According to PBE+D3(BJ), PtS2 in P-3m1, trigonal has a lowest optical phonon at the zone centre (negative if imaginary) of 293.6 cm⁻¹.
At the PET-OMat-S (machine-learned potential) level, VSi3C4 in P3m1, trigonal shows an energy of formation of -0.09 eV per atom.
At the DFT-PBE level, HfZrTi2O8 in C222 (+3% biaxial strain in the (001) plane) (remark: doubtful) shows a mean electron mass of 0.88 electron masses.
According to DFT-PBE, Rh2O3(II)-type In2O3 has an energy relative to the Ia-3 structure of 49.34 meV/atom.
At the MACE-MPA-0 (machine-learned potential) level, RbInS2 in I4/mcm, tetragonal shows an energy of formation of -0.91 eV per atom.
According to DFT-PBEsol, InCu3O2 in R-3m, rhombohedral ((0001)-plane biaxial strain: +1.6%) has a lattice constant a of 5.832 Å, a lattice constant c of 9.545 Å, a density of 5.979 g/cm³, a mean distance to the nearest neighbour of 1.938 Å, a shortest distance from In to its first shell of neighbours of 2.454 Å and a longest distance from In to its first shell of neighbours of 2.454 Å.
At the PW91 level, Ti3Mo5CN7 in Cm, monoclinic ((010)-plane biaxial strain: +3.6%) shows a density of states within about 0.4 eV of the Fermi level of 0.394 states/eV per atom.
At the DFT-PBEsol level, GdHgTl in P63/mmc, hexagonal (remark: doubtful) shows a density of states within about 0.2 eV of the Fermi level of 0.513 states/eV per atom and a spin polarisation near the Fermi level of 10.56 %.